Calculated properties

| Formula | Case | Theory | Remark | Result |
|---|---|---|---|---|
| clean W(110) | Mo(CO)6 adsorbed on a full inhibitor layer of trimethoxy(phenyl)silane (bound by SiPh(OMe)3 → SiC9H13O3* + ½ H2; 1.3 per nm²), less one molecule per cell,, slab cell with a surface area of 1.48 nm² | r2SCAN+rVV10 | the adsorbed molecule has taken so much charge that it has all but reacted | shortest distance from the molecule's C to the surface's W 2.07 angstrom; height of the precursor Mo atom above the topmost heavy atom of the undisturbed layer -2.8 angstrom; Bader charge of the adsorbate -3.79 e |
| bare WC(0001), W-terminated | tricarbonyl(trimethylenemethane)ruthenium adsorbed on a full inhibitor layer of (dimethylamino)trimethylsilane (bound by SiMe3(NMe2) → SiC4H12N* + CH3*; 1.1 per nm²), slab cell with a surface area of 0.88 nm² | r2SCAN+rVV10 | - | shortest distance from the molecule's C to the surface's W 2.12 angstrom; height of the precursor Ru atom above the topmost heavy atom of the undisturbed layer -1.0 angstrom; Bader charge of the adsorbate -2.96 e |